DFT results

crystal  system  theory  remark  harmonic frequency [cm^-1]
α-cristobalite SiO2(101) with 4.9 single silanols per nm²  band of the Si-O stretch of OH bonded to Hf and Si (one mode per cell) at the reacting site after the step O-HfBr3* + NH3 → O-HfBr2(NH2)* + HBr (earlier: HfBr4 binds at O-H and loses Br as HBr), 1.6 nm² cell  HSE06-D3(BJ)  such values missed their lab check in r2SCAN+rVV10; the product may have lower forms  839